Computed values

| Compound | Symmetry | Theory | Remark | Configurational energy relative to the ordered Cmmm structure containing 67% unlike pairs [meV/atom] |
|---|---|---|---|---|
| HfTa2C | Cmcm | BEEF-vdW | doubtful: it includes the strain energy of another functional's geometry | 133.3 |